When AlSc₃Ga₂B₂N₈ (space group C2, No. 5) is calculated with DFT-PBE (remark: doubtful: the cell and its end members may not have kept one structure), the mixing enthalpy with respect to Aem2 GaAl₂BN₄ and Aem2 GaSc₂BN₄ is 102.3 meV atom⁻¹.